Calculations on Sn$_3$SiS$_4$Te$_4$ (P1) with HSE06+D3(BJ) (remark: doubtful: it includes the strain energy of another functional's geometry) yield a mixing energy relative to SiSTe and SnSTe in the P21/c structure of -2.706 meV atom⁻¹.